crystal  space group  system  functional  remark  result
interstitial H in a stack of monoclinic HfO2(001) between TaN(001) electrodes  -  1.8 Å from the electrode's outer plane at interface 1, 7.5×10¹³ per cm²  DFT-r2SCAN  one site in one model; includes a wider rearrangement of the stack; only its sign was checked against measurements  change in electron barrier height, ΔΦB,n (positive = higher EWF) 0.03 eV
amorphous 10:1:1 indium-gallium-zinc oxide  -  O atom (neighbours In at 2.15 Å (which has 6 O), In at 2.22 Å (6 O), In at 2.26 Å (6 O), In at 2.34 Å (5 O); 3.87 Å from the defect) at an O vacancy (charge +2; the missing O was bonded to 3 In and 1 Zn; nearest metals In at 2.5 Å, In at 2.5 Å, In at 2.6 Å, Zn at 2.7 Å and In at 3.3 Å)  LAK on r2SCAN geometries  such values missed their lab check; a learned potential made the glass  ¹⁷O quadrupolar coupling constant C_Q -1.36 MHz; quadrupole asymmetry parameter η 0.55
beta-Si3N4  P63/m  Sb on N's site, on the N site with 3 Si neighbours at a mean 1.74 Å, net spin 1 μB at charge +3 and 0 μB at charge +2, in a metastable form at charge +2  DFT-HSE06  it has rearranged away from the named sites; such barriers missed their lab check, and real ones can be far lower  classical hole trapping barrier from configuration-coordinate potential energy curves, defect charge +2 before capture 0.02 eV; ΔEb for h⁺ capture (Marcus), initial charge state +2 0.03 eV
polar orthorhombic Hf0.5Zr0.5O2 whose cation sites are 12.5% La and 6.25% Ce, with 3.12% of the O sites vacant to compensate  -  stress-free, one quasi-random Hf13Zr13La4Ce2O62 cell  r2SCAN+rVV10  the polar phase is strongly distorted  calculated density 7.847 g/cm^3; effective polar-mode frequency 272 cm^-1
the reaction CH3CH(CH3)NCHCHNC(CH2)CH3* → CH3CH(CH3)NCHCHNC(CH)CH3* + H* on Al/Ni-terminated NiAl(110)  -  -  optB88-vdW//rev-vdW-DF2  the same calculation in rev-vdW-DF2 missed its lab check  transition-state energy relative to the adsorbed reactant 0.59 eV; transition-state energy referenced to the vapor-phase reactant -1.85 eV
gas-phase reaction SiHBr3 → SiBr2 + HBr  -  -  r2SCAN-D4//PBE0-D3(BJ)  the same calculation in ωB97M-V missed its lab check on main-group barriers  single-step activation enthalpy at 298 K 231.2 kJ mol⁻¹
clean β-Ga2O3(010) surface  -  ligand transfer O* + BBr3 → O-BBr2* + Br*, which hands Br to a top Ga atom (originally bonded to 3 O), 1.37 nm² cell  r2SCAN+rVV10  the surface is metastable, as it has a lower form  ZPVE correction to the adsorption energy before reaction 0.04 eV; difference in zero-point vibrational energy between the product and the separated reactants 0.05 eV
melt-quenched amorphous InGaZnO4 (quench rate 270 K/ps)  -  In atom (bonded to 5 O at 2.03 to 2.42 Å), defect-free, quenched sample 3  LAK on r2SCAN geometries  such values missed their lab check, which had only other elements; a learned potential made the glass  quadrupole coupling constant C_Q of ¹¹⁵In 231 MHz
amorphous Al2O3 with 7.2 OH per nm²  -  reaction Hthd → thd* + H* (by O-H scission; Hthd = 2,2,6,6-tetramethyl-3,5-heptanedione (enol)), 2.22 nm² cell  r2SCAN+rVV10  one patch of a glass that a learned potential made; the slab has a lower form  product-state length of the newly formed H–O bond 1.05 angstrom; product-state length of the newly formed O–Al bond 1.91 angstrom
SiHCl3 adsorbed on Si0.5Ge0.5(100)-(2×1), with one H on each dimer atom  -  coverage 0.82 per nm², intact  r2SCAN+rVV10  one random arrangement of the alloy  net QTAIM charge of the adsorbate -0.02 e; vacuum level shift upon adsorption 0.18 eV
the gas-phase dissociation GeH3(SH) → GeH3 + SH  -  -  ωB97M-V//ωB97X-D3(BJ)  not checked against measurements  energy required to break the bond at T = 0 K 3.28 eV
wurtzite Al0.75Sc0.25N with Ga on 8.33% of the cation sites  -  (0001) film at +3% biaxial strain, one quasi-random Al32Sc12Ga4N48 cell, uniform polarization reversal through the layered hexagonal structure  DFT (LDA)  the same calculation in r2SCAN+rVV10 missed its lab check; real films switch at far lower fields  intrinsic Ec from the steepest slope of the path (forward) 11.7 MV/cm; Ec,int from the path's maximum slope, backward direction 11.2 MV/cm
Ru(0001)-p(2×2)-O (θ = 1/4, hcp sites)  -  C atom (bonded to 2 H and 2 C; one of 2 alike) of intact adsorbed trimethyl(pyrrolidino)silane, coverage 0.99 per nm²  PBEsol ΔSCF on r2SCAN+rVV10 geometries  not checked against measurements  core-level C 1s binding-energy shift (relative to C bonded to 2 H and 2 C in gaseous SiMe3(NC4H8), after adding the adsorbate-free surface's work function) -0.57 eV
quartz (SiO2)  P3221, #154  Au-for-Si substitution, net spin 1 μB at charge -2 and 0 μB at charge -3, in a metastable form at charge -2  DFT-r2SCAN  an unsure charge correction; this method missed its lab check  (-2/-3) charge transition level above the VBM 5.67 eV; (-2/-3) charge transition level below the CBM 0.94 eV
gaseous InMe2(nBu)  -  name: butyldimethylindium  ωB97M-V without VV10//ωB97X-D3(BJ)  -  molecular dipole moment 0.29 D
gaseous AlH(OH2)  -  name: aquahydridoaluminium  r2SCAN-D4//ωB97X-D3(BJ)  not checked against measurements; a structure keeps a stray imaginary mode  VIE 6.88 eV; adiabatic ionization potential 6.59 eV; adiabatic EA (anion relaxes to weakly associated fragments) 0.42 eV
clean W(110)  -  reaction HfCp(NMe2)3 → C11H22HfN3* + H* (by C-H scission; HfCp(NMe2)3 = (cyclopentadienyl)tris(dimethylamido)hafnium) at a full inhibitor layer of pyridine (bound by pyridine → C5H4N* + ½ H2; 4.7 per nm²), 1.48 nm² cell, gas at 10 Pa  transition-state theory on r2SCAN+rVV10  not checked against measurements; a product has no bond to the surface, and might desorb; with estimated vibrations  log kb (base 10, backward reaction, s⁻¹) at 250 °C -1.9
transition state for the gas-phase ligand-exchange reaction MoOCl4 + AlH(CH3)2 → MoH(O)Cl3 + Al(CH3)2Cl  -  singlet path, step 2 of 2  ωB97X-D3(BJ)  -  Mo-Cl bond length (bond that breaks during the reaction) 2.94 angstrom; Mo-Cl Mayer bond order (bond broken by the reaction) 0.33; Al-H bond length (bond that breaks during the reaction) 1.82 angstrom; Al-H Mayer bond order (bond broken by the reaction) 0.21; d(Mo–H) for the bond formed by the reaction 1.76 angstrom; Mayer bond order of the Mo–H bond formed in the reaction 0.66
post-reaction complex for the gas-phase ligand metathesis Pt(CH2CHCH2)2 + Al(CH3)3 → Pt(CH2CHCH2)(CH3) + Al(CH2CHCH2)(CH3)2  -  singlet  r2SCAN-D4//ωB97X-D3(BJ)  not checked against measurements  H(298 K) − ΣH(free reactants, 298 K) -67.4 kJ mol⁻¹
unsupported (001) nanosheet comprising 4 cationic layers of orthorhombic Pca21-Hf0.5Zr0.5O2  -  polar axis c, Hf and Zr in alternate planes, with 2 H2O taken up on each face and 1 × (H⁺ taken off on the positive face and H⁺ added on the negative face) per 26 Å² cell  HSE06 on r2SCAN+rVV10 geometries  not checked against measurements  surface energy (mean of both faces, relative to the crystal and free H2O at 0 K) -0.1 J/m²; relative energy (references: bulk monoclinic P21/c and free H2O, 0 K) 22.1 meV per cation; bulk energy difference ΔE, parent phase minus monoclinic (P21/c) phase 67.1 meV per cation
aqueous cleavage of the Si-Si bond of Si(SiH3)(NH2)(OH)-SiH3 (a cluster model of silicon with nitrogen) by OH⁻  -  3 further explicit waters, etchant at 1 mol/L, associative path  ωB97M-V/SMD//B3LYP-D4  this method missed its lab check  reactant complex (RC) electronic energy relative to infinitely separated reactants -76.5 kJ mol⁻¹; electronic energy of transition state 1 (silicon–oxygen bond formation) referenced to the infinitely separated reactants -34.4 kJ mol⁻¹; electronic energy of INT1 (adduct) relative to the isolated reactants -72.9 kJ mol⁻¹; second-transition-state electronic energy ΔE measured from the isolated reactants (Si–Si bond scission) -64.2 kJ mol⁻¹; electronic energy of the bond-cleaved second intermediate (new substituent at the center) measured from the reactants at infinite separation -83.7 kJ mol⁻¹; electronic energy of TS3 (H transfer) relative to the separated reactants -67.4 kJ mol⁻¹
(CH3)_Se in free-standing monolayer 2H-WSe2  -  -  rev-vdW-DF2  the same atoms are lower as another defect; not checked against measurements  formation energy when neutral (from graphite, H2 gas and solid Se) 3.08 eV
cyclo[CH2CH2CH2CHCH] adsorbed on Ir(111)  -  -  rev-vdW-DF2  -  shortest adsorbate-to-substrate C–Ir bond distance 2.16 angstrom; longest intra-adsorbate C-C bond length 1.54 angstrom
1T-HfS2  P-3m1, #164  Si-for-Hf substitution  r2SCAN+rVV10 with HSE06 band edges  a charge may not be stable; such peaks were too low in GaN  emission maximum assuming radiative hole capture by a center of charge -1 1.30 eV